Calculated properties

Crystal	Space group	System	Functional	Remark	Energy of substitution [eV]
stibnite Sb2S3	Pnma	Si substituting for Sb (3-fold site), 1 in 16	SevenNet-0 (machine-learned potential)	doubtful: it includes the strain energy of another functional's geometry	0.06
V12AuSi3	Pmmm	Fe substituting for V (site 4 of 5), 1 in 24	r2SCAN	-	0.57
ordered W<sub>0.125</sub>Mo<sub>0.875</sub>	R-3m	Nb substitutional on Mo (Nb<sub>Mo</sub>) (site 1 of 3), substituted fraction x = 1/28	MS-B86bl	doubtful: it includes the strain energy of another functional's geometry	-0.41
strontium iridium oxide Sr<sub>4</sub>IrO<sub>6</sub>	R-3c	Mn substitutional on Ir (Mn<sub>Ir</sub>), substituted fraction x = 1/4	r²SCAN+rVV10	doubtful: it includes the strain energy of another functional's geometry	-3.61
Ta-Mo-Rh compound Ta<sub>3</sub>Mo<sub>2</sub>Rh	P4/mmm	Fe substitutional on Mo (Fe<sub>Mo</sub>), substituted fraction x = 1/8	SOGGA	-	0.27
Nb2Pd9Bi	P4/mmm	W substituting for Nb, 1 in 4	r2SCAN	-	2.08
scandium molybdenum oxide Sc<sub>6</sub>MoO<sub>12</sub>	R-3	Mn substitutional on Sc (Mn<sub>Sc</sub>), substituted fraction x = 1/18	HSE06	-	4.84
scheelite VScO<sub>4</sub>	-	Cr substitutional on vanadium (Cr<sub>V</sub>), substituted fraction x = 1/4	HSE06	doubtful: it includes the strain energy of another functional's geometry	3.37
rubidium thallium indium iodide Rb<sub>2</sub>TlInI<sub>4</sub>	P2/m	Br substitutional on I (Br<sub>I</sub>) (next to 2 In, 3 Rb and 1 Tl), substituted fraction x = 1/16	r²SCAN+rVV10	doubtful: it includes the strain energy of another functional's geometry	-0.34
V-Cr compound V<sub>3</sub>Cr	P4/mmm	Mn substitutional on Cr (Mn<sub>Cr</sub>), substituted fraction x = 1/8	HSE06	-	-0.07
MgAu5Al	P4/mmm	In substituting for Au (12-fold site), 1 in 20	PET-MAD-S 1.6 (machine-learned potential)	-	0.26
Hf-Rh-Cu compound Hf<sub>4</sub>RhCu	P4/mmm	Fe substitutional on Cu (Fe<sub>Cu</sub>), substituted fraction x = 1/4	PBEsol	-	0.16